Calculated properties

[PBEsol] Si: the Si(001) surface with 1 P and 1 H added, structure 4461b2: energy from the start = -1.50 eV
[PBEsol] HfO2: monoclinic HfO2 with 1 C and 1 F added, and 3 O removed, in charge state −1, structure 2957b6: energy from the start = -0.64 eV
[PBEsol] GaN: GaN with 2 Ga and 1 Mg added, in charge state +2, structure 0ef968: energy from the start = 0.52 eV